Computed values

Within r2SCAN, TiNiGe half-Heusler is found to have a bulk modulus of 160 GPa.

LiH3S2 (space group C2/m) was studied in DD-PBE0, where its calculated band gap equals 6.6 eV.

Within r2SCAN, ordered Cd0.2Hg0.4Zn0.4S (space group Imm2) (with the lattice vectors of CdHg2Zn2Se5) is found to have a mean distance to the nearest neighbour of 2.564 Å and a mean distance from the S site to its 4 nearest neighbours of 2.586 Å.

Within PBEsol, ordered Sr0.5Ca1.5AuSb (space group P-4m2) is found to have a shear modulus (Hill average) of 27.47 GPa, a Young's modulus (Hill average) of 69.31 GPa, a highest zone-centre vibration of the computed cell of 209.8 cm⁻¹, an energy of mixing from Sr2AuSb and Ca2AuSb in the Fm-3m structure of 8.144 meV/atom, a Poisson's ratio (Hill average) of 0.262 and a longitudinal speed of sound in a polycrystal of 3.574 km/s.

Cu3Au-type Pd3Sn (under biaxial strain of +3.6% in the (001) plane, other dimensions fixed) was studied in AM05 (remark: without LO-TO splitting), where its highest zone-center phonon equals 177 cm⁻¹.

Cs5H4F (space group C2/m) was studied in HISS (remark: doubtful), where its hole mass (harmonic mean over directions) equals 1.271 m_e.

Within r2SCAN, LiGaSeS (space group I2_12_12_1) (-0.75% biaxial strain parallel to (001)) is found to have a volume of 21 Å³ per atom.

Ba2WO4 (space group I4/mmm) was studied in PBEsol, where its formation energy equals -2.5 eV per atom.

Within PBEsol, LuIr4Au (space group F-43m) is found to have a bulk modulus of 242 GPa.

Within r2SCAN, Ba2CaSe3 (space group P-3m1) is found to have an electron effective mass of 0.42 electron masses.

Within r2SCAN, Sc4TiO4 (space group I4/m) is found to have a density of states within about 0.2 eV of the Fermi level of 0.595 states/eV per atom.

Ga5N2As2Sb (space group R3m) was studied in r2SCAN, where its lattice constant a equals 3.753 Å, its lattice constant c equals 46.82 Å, its density equals 5.655 g/cm³, its mean distance to the nearest neighbour equals 2.180 Å, its shortest distance from As to its first shell of neighbours equals 2.356 Å and its longest distance from As to its first shell of neighbours equals 2.470 Å.

ordered Hf0.25Zr0.25Ti0.5NiGe (space group Pm) (shear strain of +1.12% between the [010] and [001] directions) was studied in PET-MAD-S 1.6 (machine-learned potential) (remark: without LO-TO splitting), where its highest zone-center phonon equals 293 cm⁻¹.

LiCu3TiTe4 (space group P-43m) was studied in WC (remark: without LO-TO splitting), where its highest zone-center phonon equals 345 cm⁻¹.

Within rev-vdW-DF2, PbSTe (space group P6_3mc) (remark: doubtful) is found to have a density of states within about 0.2 eV of the Fermi level of 0.908 states/eV per atom.

TiV2WN4 (space group P3m1) (with the lattice vectors of TiTa2WN4) was studied in PBEsol+DMFT, where its largest lasting moment of a d shell in the paramagnet equals 0.162 μB, its largest instantaneous moment of a d shell equals 1.740 μB and its mass enhancement of the quasiparticles equals 1.239.

SrYZn4 (space group Immm) was studied in MACE-MPA-0 (machine-learned potential), where its bulk modulus equals 43 GPa.

BaFeRhP2 (space group I-4m2) was studied in TPSS, where its formation energy equals -0.9 eV per atom.

Within optB86b-vdW, In2Cu (space group C2/c) is found to have a density of states within about 0.2 eV of the Fermi level of 0.335 states/eV per atom.

HfTiCSb (space group P63mc) was studied in LDA, where its formation energy equals -0.8 eV per atom.

PbZn2SeTe2 (space group Cm) was studied in AM05, where its calculated smallest direct gap equals 1.515 eV.

Within PBEsol, Cs2TeO4 (space group I4/mmm) (remark: doubtful: it relaxed to a cell whose proportions differ from the given one's by over 8%) is found to have an elastic Debye temperature of 277.3 K.

Within PBEsol, Ir6Zn3AlGa2 (space group Immm) is found to have a longitudinal speed of sound in a polycrystal of 5.038 km/s, a transverse speed of sound in a polycrystal of 2.685 km/s and an elastic Debye temperature of 375.6 K.

Cs2GeP2 (space group Ibam) (under biaxial strain of -3.6% in the (100) plane, other dimensions fixed) was studied in PET-MAD-S 1.6 (machine-learned potential), where its energy relative to the unstrained cell equals 19.23 meV/atom and its mean in-plane stress, positive in tension equals -2.691 GPa.